First-principles data

Crystal & Space group & Case & Functional & Remark & Result \\
\hline
MgSi$_4$O$_9$ & P$\bar{1}$ & - & HSE06 & - & ΔH$_f$ -2.91 eV per atom \\
Zr$_4$Sb$_3$ & I$\bar{4}$3d & - & r2SCAN+rVV10 & - & shear modulus 61 GPa; Young's modulus E 156 GPa \\
InSnBr$_4$ & C2/m & - & r2SCAN & - & ρ$_{calc}$ 4.25 g/cm^3; formation energy with respect to competing phases 65 meV/atom; cohesive energy per atom 2.66 eV per atom \\
Cs$_2$Ba$_3$Mo$_3$Re$_2$O$_{20}$ & Cc & - & r2SCAN & - & B$_0$ 33 GPa \\
ordered Rb$_{0.5}$K$_{0.5}$Pd$_2$ & F$\bar{4}$3m & - & r2SCAN & - & B$_0$ 69 GPa \\
HfSeS & R3m & - & vdW-DF-cx & - & ΔH$_f$ -1.47 eV per atom \\
Hf$_2$ON$_2$ & P1 & - & r2SCAN & - & ΔH$_f$ -2.47 eV per atom \\
RbKHf$_4$Sb$_4$ON & P4/mmm & - & r2SCAN & - & B$_0$ 41 GPa \\
Li2As7Te12 & C2/m & - & r2SCAN & - & ΔH$_f$ -0.12 eV per atom \\
Mg$_2$Hg$_8$SeS$_9$ & P$\bar{4}$ & - & an optimally tuned hybrid (PBE-based) & - & tuned fraction of short-range exact exchange 26.7 %; spread of the Wannier function used for tuning 2.27 Å² \\
TiTaAuB & Cmcm & - & r2SCAN & - & shear modulus 123 GPa; Young's modulus E 309 GPa \\
CsThCo4Ge4 & P4/mmm & - & r2SCAN & - & ΔH$_f$ -0.26 eV per atom \\
Li$_2$CuGe & P6$_3$/mmc & - & rev-vdW-DF2 & - & ρ$_{calc}$ 4.04 g/cm^3; formation energy with respect to competing phases 67 meV/atom; DOS at E$_F$ 0.52 per eV per atom \\
K$_8$FeSb$_7$S$_{16}$ & P$\bar{1}$ & - & r2SCAN+rVV10 & - & ΔH$_f$ -0.87 eV per atom \\
Zr$_4$Tc$_7$Ge$_6$ & Im$\bar{3}$m & (1 1 0) facet & RPBE & on the Tc side of (110), with the saddle 0.26 eV below the gas & dissociative adsorption barrier of gas-phase N$_2$ (RPBE) 0.00 eV \\
LaDyO$_2$Cl$_2$ & P2$_1$/m & - & r2SCAN+rVV10 & - & volume per atom 18.0 Å³ per atom \\
LiPt$_4$Te$_4$ & P$\bar{3}$m1 & - & r2SCAN+D4 & - & net magnetization 0.00 Bohr magnetons per atom \\
Mg$_5$InSb$_4$ & P$\bar{3}$m1 & - & MS2 & - & net magnetization 0.00 Bohr magnetons per atom \\
Ni$_3$Al$_2$Si$_2$ & R$\bar{3}$m & - & r2SCAN & - & net magnetization 0.00 Bohr magnetons per atom \\
ScNb3O6 & P63/mcm & - & r2SCAN & - & ρ$_{calc}$ 5.87 g/cm^3; formation energy with respect to competing phases -46 meV/atom; cohesive energy per atom 6.99 eV per atom \\
cubic sodium tungstate & - & - & r2SCAN & - & ε$_{elec}$ from r2SCAN 2.73 \\
B2 RhAl & Pm-3m & - & r2SCAN & - & degree of current spin polarization (negative when minority-spin dominated) 0.00 %; minimum plasma energy ħω_p over all directions 4.98 eV; free-carrier plasma frequency along the direction where it is highest 4.98 eV; ρ$_{0λ}$ 17.3 10⁻¹⁶ Ω m²; resistivity–mean free path product along the most favorable axis 17.3 10⁻¹⁶ Ω m²; ρλ figure of merit along the least favorable axis 17.3 10⁻¹⁶ Ω m² \\
strontium mononitride (SrN) & C2/m & - & HSE06 & - & calculated direct gap E$_g$^dir 1.14 eV \\
BiMg$_2$V$_3$O$_{12}$ & C2/c & - & r2SCAN+U & - & net magnetization 0.00 Bohr magnetons per atom \\